Calculated properties

[HSE06] Ba3SrMg4 [P4/mmm], uniaxial strain ε = +3% along [001]: calculated band gap = 0.00 eV
[rVV10] triclinic tetrathiafulvalene (C6H4S4), under an applied pressure of 2 GPa (remark: without LO-TO splitting): highest-frequency Γ mode without LO–TO splitting = 3162 1/cm